First-principles data

[mTASK] BeGeN2, (110)-cut slab, thickness t ≈ 7 Å (ordered-cell indices): ionization potential = 5.94 eV
[HSE06] NiV2O6 (001) surface (No. 15), 5.3 Å thick layer: ionization potential = 9.35 eV
[r2SCAN+rVV10] Cu2CrSe4 (No. 111), ultrathin sheet, layer count 1: ionization potential = 5.11 eV
[r2SCAN+D3(BJ)-ATM] tetragonal Ba2YTaO6 (100) surface, 5.9 Å thick layer: ionization potential = 5.03 eV